At the DFT-PBEsol level, the Ti₃Pb (0001) surface (space group No. 194) (7.1 Å film) shows a mean density of states in a window of roughly ±0.2 eV centred on EF of 2.021 states/eV per atom. At the PBE+D3(BJ) level, a 2D form of Janus SnSSe (3 layers) shows a mean NN distance of 2.639 angstrom, a thickness t measured between outermost atomic centres of 14.92 angstrom and an average interlayer spacing of 5.924 angstrom. At the DFT-PBE level, the Tl₂WCl₆ (111) surface (space group No. 225) (11.6 Å film) shows a mean density of states in a window of roughly ±0.2 eV centred on EF of 1.264 states/eV per atom. According to DFT-PBE, the B2 RuAl (110) surface (10.5 Å film) has a work function φ of 4.86 eV.